Simulation summary

r²SCAN run on NbZrSi2 (Immm, no. 71) finished: formation enthalpy = -0.45 eV per atom
r²SCAN run on MoNbCSi (R3m, no. 160), -3.6% (11-20) biaxial strain finished: cell volume per atom = 13.3 Å³ per atom